First-principles data

formula	space group	system	functional	remark	result
anatase (titanium dioxide)	-	defect pair of a vacant titanium site and an interstitial hydrogen atom, charge -3, C1 symmetry, local vibrational mode: the highest of 2, mainly a stretch of O-H	r2SCAN meta-GGA	rough, as the stretch pulls hard on its neighbours	harmonic wavenumber 3265 cm-1; harmonic wavenumber (D in place of the defect's H) 2382 cm-1; harmonic wavenumber (¹⁸O in place of ¹⁶O at an O 0.99 Å from the defect's H) 3254 cm-1
alpha-Al2O3	R-3c	interstitial H next to interstitial H, charge 0, Ci symmetry, local vibrational mode: the 5th highest of 5, mainly a rattling of the whole H2 molecule	r2SCAN meta-GGA	-	harmonic wavenumber 1142 cm-1
monoclinic hafnium oxide	-	defect pair of substitutional tantalum on the hafnium site and an interstitial nitrogen atom, charge 0, at a 3-fold site of O, C1 symmetry, local vibrational mode: the only one, mainly a stretch of O-N	PBEsol at r2SCAN's lattice	its lab check passed, but had no case like this	harmonic wavenumber 926 cm-1
OH/H-terminated Si(100)-(2×1) (one of each per dimer, all OH on the same side of the dimer row)	-	band of the C-H stretch of CH2 bonded to C and N (the higher in wavenumber of 2 such; one mode per cell) at the reacting site after the step O-H* + Hf(NEtMe)4 → O-Hf(NEtMe)3* + HNEtMe, 1.2 nm² cell	DFT (PBEsol)	the product may have lower forms	harmonic wavenumber 2956 cm-1
alpha-quartz SiO2	P3221	B on Si's site next to a vacancy of O, charge 0, C1 symmetry, local vibrational mode: the 2nd highest of 4	PBEsol at r2SCAN's lattice	its lab check passed, but had no case like this	harmonic wavenumber 1325 cm-1
Si3N4(0001) (β phase, clean surface)	-	band of the symmetric C-H stretch of CH2 bonded to C and N (one mode per cell) at the reacting site after the step Hf(NEtMe)4 → Hf(NEtMe)3* + NEtMe*, 1.5 nm² cell	r2SCAN+rVV10	such values missed their lab check in r2SCAN+rVV10; the product may have lower forms	harmonic wavenumber 2883 cm-1; anharmonic wavenumber (Morse estimate) 2743 cm-1; harmonic wavenumber with D in place of H 2097 cm-1
zinc-blende AlAs	F-43m	interstitial H, charge +1, Cs but nearly C3v symmetry, local vibrational mode: the 2nd highest of 6	RPBE at r2SCAN's lattice	may lie within the host's longitudinal optical band	harmonic wavenumber (64-site cell, one k-point) 425 cm-1
diamond-cubic germanium	Fd-3m	boron at a substitutional site, at the measured lattice, charge -1, Td symmetry, local vibrational mode: the only one, 3-fold degenerate	RPBE	-	harmonic wavenumber (64-site cell, one k-point) 558 cm-1
gaseous MgCl(OH)⁻	-	doublet, anion of: chloro(hydroxo)magnesium	ωB97X-D3(BJ)	-	harmonic wavenumber (mode 1 of 6 in ascending order) 137 cm-1; harmonic wavenumber (mode 2 of 6 in ascending order) 263 cm-1; harmonic wavenumber (mode 3 of 6 in ascending order) 347 cm-1; harmonic wavenumber (mode 4 of 6 in ascending order) 472 cm-1; harmonic wavenumber (mode 5 of 6 in ascending order) 627 cm-1; harmonic wavenumber (mode 6 of 6 in ascending order) 3934 cm-1
2H-tungsten diselenide	-	defect pair of substitutional nitrogen on the selenium site and substitutional tantalum on the tungsten site, 2H polytype, at the measured lattice, charge -1, Cs symmetry, local vibrational mode: the 2nd highest of 4	HSE06 hybrid DFT	-	harmonic wavenumber 595 cm-1
4H-silicon carbide	P63mc	defect pair of substitutional oxygen on the carbon site and an interstitial oxygen atom, 4H polytype, charge 0, C1 but nearly Cs symmetry, local vibrational mode: the 3rd highest of 3, mostly of atoms other than the defect's O and O, in a phonon gap	r2SCAN meta-GGA	its lab check passed, but had no case like this	harmonic wavenumber 649 cm-1; harmonic wavenumber (¹⁸O in place of ¹⁶O at both of the defect's O) 648 cm-1
gaseous GaCl2I⁺	-	doublet, cation of: dichloroiodogallium	ωB97X-D3(BJ)	-	harmonic wavenumber (mode 1 of 6 in ascending order) 45 cm-1; harmonic wavenumber (mode 2 of 6 in ascending order) 103 cm-1; harmonic wavenumber (mode 3 of 6 in ascending order) 116 cm-1; harmonic wavenumber (mode 4 of 6 in ascending order) 192 cm-1; harmonic wavenumber (mode 5 of 6 in ascending order) 427 cm-1; harmonic wavenumber (mode 6 of 6 in ascending order) 556 cm-1
monoclinic zirconia	-	defect pair of substitutional carbon on the oxygen site and an interstitial hydrogen atom, charge -1, at a 4-fold site of O, C1 symmetry, local vibrational mode: the 2nd highest of 2, a bend or wag of H across its bond to C	RPBE at r2SCAN's lattice	the structure may be metastable in r2SCAN	harmonic wavenumber 980 cm-1
zinc blende cadmium telluride	-	interstitial hydrogen atom, charge -1, C2v symmetry, local vibrational mode: the 3rd highest of 3, a bend or wag of H across its bonds to Cd and Cd	r2SCAN meta-GGA	-	harmonic wavenumber 561 cm-1; harmonic wavenumber (64-site cell, one k-point) 565 cm-1; harmonic wavenumber (D in place of the defect's H) 398 cm-1
bixbyite In2O3	Ia-3	C on O's site next to C on O's site, charge +4, C1 symmetry, local vibrational mode: the 6th highest of 6 found about its light atoms	r2SCAN meta-GGA	its lab check passed, but had no case like this; further local modes may be missing	harmonic wavenumber 710 cm-1; harmonic wavenumber (¹³C in place of ¹²C at both of the defect's C) 702 cm-1
bare (0001)-oriented Ru	-	band of the up-and-down vibration of H bonded to three Ru (mixed with the in-plane vibration of H bonded to three Ru; one mode per cell) at the reacting site before the step Me* + H* → CH4 (earlier: CH4 dissociates at a bond to H), 1.0 nm² cell	rev-vdW-DF2	such values missed their lab check in r2SCAN+rVV10	harmonic wavenumber 1144 cm-1